First-principles data

r²SCAN run on La8PtZn2 (C2/m) finished: NN La–Zn separation = 3.03 Å, NN La–Pt separation = 3.04 Å
r²SCAN+rVV10 run on C19H13N (C2/c) finished: NN C–H separation = 1.08 Å, NN C–N separation = 1.34 Å, nearest-neighbour spacing d(C–C) = 1.37 Å
r²SCAN run on Tl2ZnSnF6 (R-3) finished: NN Zn–F separation = 2.04 Å, NN Sn–F separation = 2.37 Å, NN Tl–F separation = 2.89 Å
r²SCAN run on Ca2Pt2In3 (C2/m) finished: NN Pt–In separation = 2.74 Å, NN Ca–Pt separation = 3.01 Å
r²SCAN run on RhPd2Pt9 (P4/mmm) finished: nearest-neighbour spacing d(Pt–Pt) = 2.76 Å, NN Rh–Pt separation = 2.76 Å, NN Pd–Pt separation = 2.77 Å
r²SCAN run on Zr2CoPdCu2In2 (P-4m2) finished: NN Co–In separation = 2.76 Å, NN Cu–In separation = 2.76 Å, NN Zr–Co separation = 2.76 Å, NN Zr–Cu separation = 2.76 Å, NN Pd–In separation = 2.81 Å
r²SCAN run on Ba3Au4 (Immm) finished: nearest-neighbour spacing d(Au–Au) = 2.79 Å, NN Ba–Au separation = 3.32 Å
r²SCAN+rVV10 run on RbPbInBr6 (P-31c) finished: NN In–Br separation = 2.69 Å, NN Pb–Br separation = 3.03 Å, NN Rb–Br separation = 3.36 Å